Computed values

Formula & Space group & Case & Method & Result \\
\hline
Ti4GaC3 & P63/mmc & - & r2SCAN, Reuss's bound at 300 K & r2SCAN Reuss-averaged bulk modulus at 300 K 178.4 GPa \\
K2Nb3Br9 & C2/m & - & HSE06 & volume 31.6 Å3/atom \\
orthorhombic Li$_2$SiOS$_2$ & Cmc2$_1$ & - & HSE06+D3 & volume 15.5 Å3/atom \\
orthorhombic La$_4$S$_3$ & Cmmm & - & r2SCAN & E$_{form}$ -2.03 eV per atom \\
trigonal potassium nickel(IV) periodate & P312 & (11-22) surface plane, NM calculation & r2SCAN+U & valence band maximum below the vacuum level 5.49 eV \\
PbSc2Te4 & C2/m & - & r2SCAN & E$_{form}$ -1.15 eV per atom \\
B3 beryllium monosulfide & - & temperature: 300 & Boltzmann equation in the hybrid HSE06 & average lattice thermal conductivity at 300 K from the Boltzmann transport equation (HSE06) 168.79 W/(m K); phonon thermal conductivity κ$_{ph}$ in the direction where it is lowest, from the Boltzmann equation with HSE06 at 300 K 168.79 W/(m K); ratio of maximum to minimum directional lattice thermal conductivity at 300 K from the Boltzmann transport equation with HSE06 1.00; average phonon linewidth-to-frequency ratio at 300 K from the Boltzmann transport equation with HSE06 0.30 %; proportion of lattice thermal conductivity due to interband phonon tunnelling at 300 K (Boltzmann transport, HSE06) 0.47 % \\
TlLaTe2 & R-3m & - & G₀W₀@r2SCAN (with r2SCAN's spin-orbit coupling added) & minimum vertical band gap from one-shot GW with spin-orbit coupling 2.14 eV; smallest vertical gap minus band gap by single-shot GW including spin-orbit effects 0.71 eV \\
rhombohedral V$_3$MoO$_6$ & R32 & temperature: 300 & r2SCAN & Γ$_{4ph}$/Γ$_{total}$ of heat-carrying phonons at 300 K (r2SCAN, BTE) 4.1 %; phonon mean free path at which the normalized cumulative κ$_L$ reaches 0.5 (BTE with r2SCAN, T = 300 K) 50.5 nm \\
orthorhombic ScCoGa$_3$ & Pnma & - & r2SCAN & crystallographic density D$_x$ 6.55 g cm⁻³; energy relative to competing phases 49 meV/atom; E$_{coh}$ per atom 3.90 eV per atom; density of states at the Fermi level 0.41 per eV per atom \\
trigonal CoPdSb$_2$ & P-3m1 & - & r2SCAN+rVV10 & net magnetic moment μ 0.00 μ_B/atom \\
orthorhombic CsLa$_2$CuSe$_4$ & Cmcm & - & r2SCAN & r2SCAN Boltzmann-transport lattice thermal conductivity κ$_l$ along the best-conducting direction at 300 K 2.15 W/(m K) \\
chalcopyrite MgSnP$_2$ & - & - & AMSET without the carriers' screening of phonons (r2SCAN's bands fitted to HSE06's, with spin-orbit coupling) & p-type carrier mobility at 300 K computed with AMSET 111 cm2/V·s; maximum p-type power factor at 300 K from AMSET 14.1 μW/(cm K²); Seebeck coefficient calculated with AMSET at 300 K and a hole concentration of 10¹⁹ cm⁻³ 280 uV/K; peak p-type ZT at 300 K with an assumed lattice thermal conductivity 0.25; hole drift mobility along the second-best axis at T = 300 K from AMSET 94 cm2/V·s; Fröhlich scattering rate for holes in the pristine material at 300 K 23.4 per ps \\
triclinic Cu$_2$Cd$_3$(PO$_4$)$_4$ & P1 & - & r2SCAN+U & modulus of rigidity 23 GPa; E 61 GPa \\
zinc-blende GeSi & F-43m & - & Boltzmann equation in r2SCAN+rVV10 & fractional contribution of intermode tunnelling to κ$_{ph}$ at T = 300 K from the phonon Boltzmann equation in r2SCAN 0.24 %; r2SCAN Boltzmann-transport lattice thermal conductivity anisotropy (highest/lowest direction) at 300 K 1.00; r2SCAN BTE phonon thermal conductivity κ$_{ph}$ in the direction of poorest heat conduction at 300 K 135.95 W/(m K); average phonon linewidth-to-frequency ratio at 300 K from the Boltzmann transport equation with r2SCAN 0.16 %; average lattice thermal conductivity at 300 K (r2SCAN+rVV10) 135.9 W/(m K) \\
trigonal Ba$_2$MgSn$_6$ & P-3m1 & - & r2SCAN, from the Fermi surface & ⟨ω$_p$⟩ 4.45 eV \\